| Crystal | System | Method | Remark | Result |
|---|---|---|---|---|
| monoclinic HfO2(001) with a bridging hydroxyl coverage of 7.6 OH/nm² | reaction O-H* + Si2Cl6 → O-Si(SiCl3)Cl2* + HCl (first ligand exchange; SiCl3 = trichlorosilyl), surface supercell of 1.06 nm² | transition-state theory on ωB97M-V//r2SCAN+rVV10 | r2SCAN+rVV10 missed its lab check on barriers; a higher saddle may lie on the way; a lower path may exist | log10 of the rate constant of crossing the barrier in s⁻¹ (from the adsorbed state, 100 °C) -13.2; log10 of the rate constant of crossing the barrier in s⁻¹ (from the adsorbed state, 200 °C) -7.6; log10 of the rate constant of crossing the barrier in s⁻¹ (from the adsorbed state, 300 °C) -4.0; log10 of the rate constant of crossing the barrier in s⁻¹ (from the adsorbed state, 400 °C) -1.4 |
| the gas-phase reaction SbCl3(PMe3) → SbCl3 + PMe3 | - | a collision-limit estimate on r2SCAN-D4//PBE0-D3(BJ) | not checked against measurements | log10 of an upper bound on the high-pressure rate constant in s⁻¹ (200 °C) 10.8; log10 of an upper bound on the high-pressure rate constant in s⁻¹ (300 °C) 12.2; log10 of an upper bound on the high-pressure rate constant in s⁻¹ (400 °C) 13.1 |
| the gas-phase reaction SF4 → SF3 + F | - | CCSD(T)//PBE0-D3(BJ) | not checked against measurements | bond dissociation enthalpy at 298 K 395.5 kJ/mol |
| the gas-phase ion-pair formation e⁻ + BMe(OiPr) → B(OiPr)⁺ + CH3⁻ + e⁻ | - | B2GP-PLYP-D3(BJ)//ωB97X-D3(BJ) | not checked against measurements | thermochemical threshold energy at 0 K 10.84 eV |
| a 6-atom Pd cluster on Ru(0001) | lowest form found, unreacted with the surface | r2SCAN+rVV10 | this method missed its lab check; a larger cell may hold a lower, longer shape; this method wrongly makes the bulk metal magnetic | energy per atom relative to the bulk metal -0.03 eV |
| gas-phase reaction RuO4 + Si(OH)(OSiH3)3 → RuO3(OSi(OSiH3)3)(OH) | second reactant: a molecular model of a lone silanol; surface modeled: silica | ωB97M-V//ωB97X-D3(BJ) | not checked against measurements | activation enthalpy at 298 K (from separated reactants, singlet path) 115.6 kJ/mol |
| hcp Ru(0001) / 3.5 O atoms per nm² / fcc Rh(111) junction | bottom-to-top order, ≤0.3% strain, close-packed directions aligned | DFT-r2SCAN | an idealized interface; a lower structure may exist | mean Bader charge of the interlayer's O atoms -0.82 e; shortest O-Ru distance 1.94 Å; shortest O-Rh distance 1.93 Å |
| reduced-density amorphous InGaZnO4 (ρ = 5.53 g cm⁻³) | O atom (bonded to 1 In, 1 Ga and 1 Zn; 2.78 Å from the defect) at an O vacancy (charge 0; the missing O was bonded to 1 In, 2 Ga and 1 Zn; nearest metals Ga at 1.7 Å, Zn at 1.8 Å, In at 2.4 Å, Ga at 2.5 Å and Ga at 3.4 Å) | DFT-r2SCAN | not checked against measurements; a learned potential made the glass; with the core hole its sign may differ | initial-state O 1s binding-energy shift (relative to its element's mean in the defect-free film) -0.09 eV; initial-state O 1s binding-energy shift (relative to the same atom without the defect) 0.19 eV |
| bare platinum(111) | HfCl4 adsorbed on a full inhibitor layer of trimethoxy(propyl)silane (bound by Si(nPr)(OMe)3 → SiC6H15O3* + ½ H2; 1.8 per nm²), lateral cell area 1.67 nm², under 10 Pa of gas | transition-state theory on r2SCAN+rVV10 | not checked against measurements; with estimated vibrations | log10 of the equilibrium fractional coverage by the intact molecule, ignoring reactions (250 °C) -0.2 |
| bare molybdenum(110) | reaction PhSH → S* + C6H5* + H* (in which further bonds part too; PhSH = benzenethiol), supercell area of 1.12 nm² | optB88-vdW//r2SCAN+rVV10 | not checked against measurements; other bonds change too | reaction energy (from the separated reactants to the adsorbed products) -5.65 eV |
| bare copper(110) | reaction H2 → H* + H*, supercell area of 1.08 nm² | rev-vdW-DF2//r2SCAN+rVV10 | not checked against measurements | reaction energy (from the separated reactants to the adsorbed products) -0.31 eV |
| elementary step SiHCl* → SiCl* + H* over the silicon-terminated (021) facet of C49-phase TiSi2 (axis convention a < c < b) | - | harmonic transition-state theory on rev-vdW-DF2 | this method missed its lab check on barriers | log10 of the forward rate constant in s⁻¹ (200 °C) 11.1; log10 of the forward rate constant in s⁻¹ (300 °C) 11.5; log10 of the forward rate constant in s⁻¹ (400 °C) 11.7; log10 of the backward rate constant in s⁻¹ (300 °C, per site at unit coverages) 7.0 |
| a free-standing (100) film of 6 cation layers cut from rutile (P42/mnm) SnO2 | 2×1 cell, with 1 × (O replaced by 2 F) on each face per 30 Å² cell | r2SCAN+rVV10 | not checked against measurements; the k-mesh can miss a band edge | ionisation energy (mean of both faces) 9.02 eV; electron affinity (mean of both faces) 7.02 eV; calculated band gap (counting any surface states) 2.00 eV |
| gaseous GaF3(PMe3) | name: trifluoro(trimethylphosphine)gallium | ωB97X-D3(BJ) | - | Ga-F distance (center to ligand) 1.773 Å; Ga-P distance 2.370 Å; F-Ga-F angle 115 degrees; smallest F-Ga-P angle 102 degrees; largest F-Ga-P angle 105 degrees |
| a free-standing (111) film of 5 cation layers cut from monoclinic (P21/c) Hf0.5Zr0.5O2 | Hf and Zr in alternate planes, with 4 H2O taken up on each face per 49 Å² cell | r2SCAN+rVV10 | this method missed its lab check | surface energy (mean of both faces, relative to the crystal and free H2O at 0 K) -0.16 J/m²; energy change from the bare film (per H2O taken up, negative if favorable) -1.379 eV |
| Σ7 (111) twist grain boundary in rock-salt MgO | - | DFT-HSE06 | from thin grains and few k-points, so it can be tenths of an eV off; the two grains' band edges are offset, which narrows the gap | calculated band gap 5.50 eV; highest occupied level relative to the bulk valence band maximum 0.02 eV; lowest empty level relative to the bulk conduction band minimum -0.06 eV |